DFT results

crystal  symmetry  method  bulk modulus B0 [GPa]
YCo₃B₂  P6/mmm  r2SCAN meta-GGA  206